DFT results

Within RPBE//rev-vdW-DF2, the reaction AlH(iPr-amd)* → AlH* + iPr-amd* on Co(0001) (iPr-amd: N,N'-diisopropylacetamidinate) (remark: this method puts whole depositions too far uphill) is found to have a ΔE of reaction with adsorbates at infinite separation of -0.50 eV.
Ag2AlLi (space group Fm-3m) was studied in DFT (r2SCAN) (remark: not checked against measurements), where its PDOS_Li-s(EF)/ΣPDOS(EF) equals 4 %, its Li p-state weight in the summed PDOS at EF equals 3 %, its PDOS_Ag-s(EF)/ΣPDOS(EF) equals 8 %, its Ag p-state weight in the summed PDOS at EF equals 9 %, its Ag d contribution to the projected density of states at the Fermi level equals 12 % and its PDOS_Al-s(EF)/ΣPDOS(EF) equals 7 %.
One impact of a neutral 25 eV F atom on clean Ru(0001) (incident along the normal, aimed at a point 0.1 Å from the highest Ru atom, on a line that passes 0.10 Å from Ru at the top and 1.48 Å from Ru 2.0 Å below the top, slab at 0 K) was studied in r²SCAN molecular dynamics (remark: not checked against measurements; one trajectory, not a mean), where its number of target bonds broken and not re-formed equals 0.00.
Within DFT (LDA), wurtzite Al0.75Sc0.25N with Hf on 6.25% of the cation sites and compensating vacancies on 2.08% of the cation sites ((0001) film at 0% biaxial strain, one quasi-random Al32Sc12Hf3N48 cell) (remark: not checked against measurements) is found to have a lattice parameter a of 3.258 angstrom and a c-axis lattice parameter of 4.850 angstrom.